{"compound": "Li4CoSbO6", "space_group": "C2", "system": "ion: Li, by: vacancy, directions: 1", "method": "a learned potential (on structures that it relaxed and DFT didn't)", "migration barrier for Li by vacancies along the easiest path, by a learned potential [eV]": 0.66}